Simulation summary

ZrAg5(100) surface (space group C2/m) (13.1 Å film) was studied in HSE06, where its computed band gap equals 0.00 eV.
Within PBEsol, Ir2SnB2 (space group I4/mmm) is found to have a volume of 12.8 Å³/atom.
Ag_Ir in Cu3Au-type TaIr3 (1 in 24) was studied in PET-OMat-S (machine-learned potential), where its substitution energy equals 2.06 eV.
V_Al^{×} in Ca2LaAlN (space group P4/mmm) (30-atom cell) was studied in r2SCAN, where its density of states within about 0.4 eV of the Fermi level equals 0.591 states/eV per atom.
Within PBEsol, Ti2TaCo8Al (space group Pmm2) (remark: doubtful: two programs disagree under PBEsol) is found to have a spin polarisation near the Fermi level of -9.85 %.
Within PBEsol, ordered Ga0.6Al0.4P0.8Sb0.2(010) surface (space group Cm) (7.9 Å film) (remark: doubtful: the cell isn't fully relaxed) is found to have a surface energy of 0.79 J/m2.
Within rVV10, Sn_S^{×} (site 8 of 8) in Hf2TiSnS8 (space group P3m1) (36-atom cell) (remark: doubtful) is found to have a net spin moment of the cell of 0.122 μB and a largest spin moment on one atom of 0.031 μB.
Within LDA, a neutral B interstitial in Mg8In (space group I4/mmm) (27-atom cell, Mg-rich) (remark: doubtful: it includes the strain energy of another functional's geometry) is found to have a formation energy of 1.38 eV.
The (001) surface of NaIBr3 (space group P-1) (16.1 Å film) was studied in r2SCAN, where its electron affinity equals 4.86 eV.
Within r2SCAN, Y_Ba^{×} in Ba2YAg3Bi4 (space group P-4m2) (30-atom cell, from the pure elements) (remark: doubtful) is found to have a formation energy of 1.83 eV.
Within HSE06, Na_Zn in chalcopyrite-type zinc tin antimonide (1 in 8) (remark: doubtful: it includes the strain energy of another functional's geometry) is found to have a substitution energy of 1.17 eV.
SrZnGe (space group P-6m2) was studied in HSE06, where its volume equals 25.1 Å³/atom.
Al substituting for Pt in Fe2CoPt (space group P-6m2) (25% Al) was studied in r2SCAN, where its density of states within about 0.4 eV of the Fermi level equals 0.797 states/eV per atom, its spin polarisation near the Fermi level equals -67.30 %, its net spin moment of the cell equals 31.14 μB and its largest spin moment on one atom equals 3.038 μB.
Within HSE06, a neutral O interstitial in NaAuO2 (space group Cmcm) (48-atom cell, from the pure elements) (remark: doubtful: it includes the strain energy of another functional's geometry) is found to have a formation energy of 1.16 eV.
Ir_Ge in GeAs2Te4 (space group R-3m) (1 in 4) was studied in r2SCAN, where its computed widest gap near the Fermi level equals 0.285 eV and its computed gap between filled and empty levels equals 0.000 eV.
Ca6NiAs2(10-10) surface (space group P-62m) (6.8 Å film) was studied in r2SCAN, where its work function equals 2.64 eV.
YPtAg2(100) surface (space group I4/mmm) (6.0 Å film) was studied in PET-OMAD-S (machine-learned potential), where its surface energy equals 1.57 J/m2.
Within MACE-MPA-0 (machine-learned potential), Pt6Ni5P (space group Immm) is found to have a bulk modulus of 212 GPa.
V_Zn^{×} in YNiCuZn (space group R3m) (32-atom cell, from the pure elements) was studied in r2SCAN, where its formation energy equals 1.95 eV.
Ca5Ag (space group C2/m) was studied in vdW-DF2, where its density of states within about 0.2 eV of the Fermi level equals 1.100 states/eV per atom.
B4CO4 (space group I-4) was studied in GW (G0W0@r2SCAN), where its computed smallest direct gap equals 8.011 eV.
Within LDA, v_Rh^{×} in a sheet of RhPoBr (36-atom cell) is found to have a computed widest gap near the Fermi level of 0.216 eV and a computed gap between filled and empty levels of 0.216 eV.
Within PET-OMat-S (machine-learned potential), N_i^{×} in Y4AsTe3 (space group Cmmm) (32-atom cell, from the pure elements) is found to have a formation energy of -1.02 eV.
A neutral F interstitial in CaAgF4 (space group C2/c) (24-atom cell) was studied in r2SCAN, where its net spin moment of the cell equals 1 μB and its largest spin moment on one atom equals 0.592 μB.
Hf2Co4Ga3 (space group C2/m) was studied in r2SCAN, where its magnetic moment equals 0.37 μB/atom.
Within PBEsol, As_Sn in IrSn2 (space group Fm-3m) (1 in 16) is found to have a density of states within about 0.4 eV of the Fermi level of 0.421 states/eV per atom.
Mn2CrCGe(100) surface (space group I4/mcm) (5.2 Å film) was studied in HSE06, where its computed band gap equals 0.00 eV.
Bi_Se (next to 1 Cu and 2 Sc) in BaScCuSe3 (space group P21/m) (1 in 12) was studied in PBEsol, where its computed widest gap near the Fermi level equals 0.249 eV and its computed gap between filled and empty levels equals 0.000 eV.
V_N^{×} (site 1 of 4) in ordered Hf0.875Zr0.125N (space group P-1) (32-atom cell) was studied in HSE06, where its density of states within about 0.4 eV of the Fermi level equals 0.263 states/eV per atom.
Within SCAN+rVV10, Ne_i^{×} in AgAl (space group P21/m) (32-atom cell, Ag-rich) (remark: doubtful: it includes the strain energy of another functional's geometry) is found to have a formation energy of 3.98 eV.
Within HSE06, Va_Hf^{×} (site 4 of 4) in VHf4TaC6 (space group P1) (36-atom cell) is found to have a density of states within about 0.4 eV of the Fermi level of 0.173 states/eV per atom.
The (100) surface of In2Al3P3As2 (space group Imm2) (8.1 Å film) was studied in MACE-MPA-0 (machine-learned potential), where its surface energy equals 0.62 J/m2.